{"formula": "monoclinic InTlCaBrCl3", "sg": "Cm", "xc": "DFT-PBEsol", "average volume per atom [Å³ per atom]": 30.9}
{"formula": "monoclinic In3HgCd2Sb3S3", "sg": "Cm", "xc": "PET-OMAD-S+D3(BJ) (machine-learned potential)", "average volume per atom [Å³ per atom]": 28.8}
{"formula": "trigonal Zn3Cd3S2Te4", "sg": "P3m1", "xc": "DFT-HSE06", "ΔEf [eV per atom]": -0.62}
{"formula": "monoclinic CoPt3Fe2", "sg": "C2/m", "xc": "DFT-HSE06", "ΔEf [eV per atom]": -0.58}
{"formula": "In2Al2PBi3", "sg": "R3m", "xc": "DFT-r2SCAN", "electronic DOS in a window of about ±0.2 eV centered on the Fermi energy [states/eV per atom]": 0.082}
{"formula": "Ta2Pt3", "sg": "I4/mmm", "xc": "DFT-HSE06", "frequency of the lowest Γ-point optical mode (negative values denote imaginary frequencies) [cm⁻¹]": 37.13}
{"formula": "orthorhombic AlCo3Mn2", "sg": "Cmmm", "case": "+1.5% (100) biaxial strain", "xc": "DFT-r2SCAN", "longest Al–neighbour distance in the first coordination sphere [Å]": 2.898, "ε⊥ (normal to the (100) plane) [%]": -0.794}
{"formula": "RbCdYF6", "sg": "P312", "xc": "TM", "calculated lowest direct bandgap [eV]": 5.121}
{"formula": "tetragonal Pd4NiCoFe2P4", "sg": "I-42m", "case": "+6.75% [100]/[001] shear strain", "xc": "mTASK", "electronic DOS in a window of about ±0.4 eV centered on the Fermi energy [states/eV per atom]": 0.318}
{"formula": "tetragonal InRh2Fe", "sg": "P4/mmm", "case": "at a pressure of 9 GPa", "xc": "DFT-HSE06", "calculated band gap [eV]": 0.00}
{"formula": "orthorhombic WTaB", "sg": "Cmcm", "xc": "optB86b-vdW", "average volume per atom [Å³ per atom]": 12.8}
{"formula": "CaPdSb2O6", "sg": "R3", "xc": "MN12-L", "remark": "doubtful", "directionally averaged hole effective mass (harmonic mean) [m_0]": 5.928}